We ran r2SCAN meta-GGA on a neutral P vacancy in MnPdP [P4/nmm] (24-atom cell, from the pure elements) and found that its E_form is 2.21 eV.